{"compound": "Mg(HF2)2", "space_group": "Fddd", "method": "r²SCAN", "conduction-band effective mass [m_0]": 0.53}
{"compound": "B8P4Br6", "space_group": "P-1", "method": "r²SCAN+rVV10", "conduction-band effective mass [m_0]": 2.90}
{"compound": "Li2TlAgCl6", "space_group": "R3", "method": "r²SCAN", "conduction-band effective mass [m_0]": 0.72}
{"compound": "CsPdH", "space_group": "Cmcm", "method": "r²SCAN+rVV10", "conduction-band effective mass [m_0]": 0.82}